Computed values

DD-RSH-CAM run on Al7BN8 (#8), P interstitial, alloy with ordered site occupancies finished: r_min(P–N), charge state q = +3 = 1.66 Å, r_min(P–N), charge state q = +1 = 1.76 Å, r_min(P–B), charge state q = 0 = 1.82 Å, r_min(P–B), charge state q = -1 = 1.84 Å, r_min(P–B), charge state q = -3 = 1.95 Å
DD-RSH-CAM run on Al3N4Y (#8), P incorporated on the Al sublattice, ordered compound, not a random alloy, Wyckoff site 2a, 4 × N at d_avg = 1.96 Å (remark: this charge state isn't settled) finished: r_min(P–N), charge state q = +2 = 1.67 Å, off-center distance of the P dopant, charge state +2 = 0.15 Å, r_min(P–N), charge state q = 0 = 1.71 Å, off-center distance of the P dopant, charge state 0 = 0.35 Å, r_min(P–N), charge state q = -2 = 1.85 Å, off-center distance of the P dopant, charge state -2 = 0.51 Å